DFT results

[r²SCAN+rVV10] free-standing ZrO₂ slab (parent phase: non-polar orthorhombic Pbcn, orientation: (111), cation layers: 5), indexing cell 5.0 Å × 5.6 Å × 5.2 Å, O-to-NH substitution density of 2 per 48 Å² per side (remark: the same calculation in HSE06 missed its lab check; the Pbcn crystal isn't quite a minimum; it may have no barrier to the lower form; sensitive to the arrangement of H; only metastable; the k-mesh can miss a band edge): IP (bulk VBM, average of both sides) = 7.21 eV
[r²SCAN+rVV10] polar o-phase (Pca21) Hf₀.₅Zr₀.₅O₂ (100) film with 6 layers of metal ions and vacuum on both sides, polar axis along c, alternating Hf and Zr planes, 2 NH₃ adsorbed per 26 Å² surface cell on each side (remark: not checked against measurements; sensitive to the arrangement of H; the k-mesh can miss a band edge): ionisation energy E_I on the P+ side = 3.59 eV, E_vac − E_VBM at the negative polar surface = 4.31 eV
[r²SCAN+rVV10] free-standing (001) slab of tetragonal (P42/nmc) HfO₂ with 2 cation layers, Miller indices referred to a 3.6 × 3.6 × 5.2 Å cell, clean surface, symmetry-constrained (remark: the same calculation in HSE06 missed its lab check; keeps its phase only while its symmetry is held; the k-mesh can miss a band edge): IP (bulk VBM, average of both sides) = 7.64 eV